{"compound": "TaAl6", "space_group": "C2/m, no. 12", "method": "hybrid DFT (HSE06)", "Debye temperature (elastic) [K]": 357.6}
{"compound": "TiIr2", "space_group": "Cmmm, no. 65", "method": "DFT (PBEsol)", "Debye temperature (elastic) [K]": 406.5}
{"compound": "SrNiSO6", "space_group": "P312, no. 149", "method": "DFT (r2SCAN)", "Debye temperature (elastic) [K]": 572.4}
{"compound": "Ir3Pd5", "space_group": "Cmmm, no. 65", "method": "PET-MAD-S 1.6 (machine-learned potential)", "Debye temperature (elastic) [K]": 332.7}
{"compound": "InGaNAs", "space_group": "Pmm2, no. 25", "method": "PET-OMAD-S (machine-learned potential)", "Debye temperature (elastic) [K]": 311.5}
{"compound": "CrFe2Ru", "space_group": "I-4m2", "method": "PET-OMat-S (machine-learned potential)", "Debye temperature (elastic) [K]": 410.0}
{"compound": "TaWIrRh5", "space_group": "Amm2, no. 38", "method": "DFT (PBEsol)", "Debye temperature (elastic) [K]": 447.2}
{"compound": "CaPdGe", "space_group": "P21/c, no. 14", "system": "lattice fixed to that of CaPdSi", "method": "DFT (PBEsol)", "Debye temperature (elastic) [K]": 282.3}
{"compound": "Fe2Mn", "space_group": "Cmcm", "method": "DFT (r2SCAN)", "Debye temperature (elastic) [K]": 651.8}
{"compound": "BaZrN2", "space_group": "I-42d, no. 122", "method": "DFT (PBEsol)", "Debye temperature (elastic) [K]": 279.3}
{"compound": "La6As2P3Te", "space_group": "C2/m, no. 12", "method": "DFT (r2SCAN)", "Debye temperature (elastic) [K]": 295.3}
{"compound": "Fe3As", "space_group": "Pm-3m, no. 221", "method": "DFT (r2SCAN)", "Debye temperature (elastic) [K]": 415.8}
{"compound": "WAs", "space_group": "Pnma", "system": "on the lattice of WP", "method": "DFT (r2SCAN)", "Debye temperature (elastic) [K]": 416.2}
{"compound": "SnGeSeTe", "space_group": "R3m", "method": "rVV10", "Debye temperature (elastic) [K]": 181.7}
{"compound": "Y4SnSbS2", "space_group": "P2/m, no. 10", "method": "DFT (PBEsol)", "Debye temperature (elastic) [K]": 302.9}
{"compound": "La2Pd2AlInGa4", "space_group": "Pmm2, no. 25", "method": "hybrid DFT (HSE06)", "Debye temperature (elastic) [K]": 286.7}